DFT results

orthorhombic BaSrGa3 [Cmcm] was studied in r2SCAN, where its elastic stiffness constant C11 equals 52.5 GPa, its elastic stiffness constant C12 equals 25.3 GPa, its elastic stiffness constant C13 equals 15.9 GPa, its elastic stiffness constant C22 equals 35.5 GPa, its elastic stiffness constant C23 equals 12.1 GPa and its elastic stiffness constant C33 equals 80.3 GPa.